Relaxed structures from a DFT study of the gas-phase protolysis Ta(CH3)3Cl2 + N2H4 → Ta(NH2NH)(CH3)2Cl2 + CH4

They can include metastable forms and fragments. Learned potentials proposed many of the starting structures.

A free molecule (2 C, 2 Cl, 9 H, 2 N and 1 Ta atoms, singlet), relaxed in ωB97X-D3(BJ):
16
pbc="F F F"
Ta 0.267 -0.48 -0.435
C -1.256 -1.622 0.587
H -0.91 -1.687 1.637
H -1.278 -2.653 0.201
H -2.27 -1.2 0.574
C 1.563 0.57 0.939
H 1.611 -0.016 1.872
H 1.255 1.598 1.189
H 2.586 0.596 0.525
Cl 1.618 -2.375 -0.035
Cl 0.479 -0.746 -2.753
N -1.166 0.857 -0.415
H -2.077 1.257 -0.248
N -0.195 1.636 -1.06
H 0.145 2.436 -0.539
H -0.372 1.829 -2.04
